First-principles data

At the linear response in PBEsol level, PdAu3Be4 [R3] shows a dimensionless e-ph coupling constant of 0.51.
According to DFT (r2SCAN), a (110)-oriented ordered Mg0.75Hg0.25Te surface [P-43m] has a surface energy per unit area of 0.32 J m⁻².